{"formula": "rhombohedral Ca2Rh3P", "sg": "R-3m, No. 166", "xc": "PET-OMAD-S (machine-learned potential)", "volume [Å³ per atom]": 16}
{"formula": "cubic Ni3PtSi8", "sg": "Pm-3m, No. 221", "xc": "LDA", "volume [Å³ per atom]": 14}
{"formula": "tetragonal MgAl2Se4", "sg": "P-42m, No. 111", "xc": "r2SCAN-L", "volume [Å³ per atom]": 25}
{"formula": "triclinic ordered Ga2Te0.5Se2.5", "sg": "P1, No. 1", "xc": "PET-OMat-S (machine-learned potential)", "volume [Å³ per atom]": 27}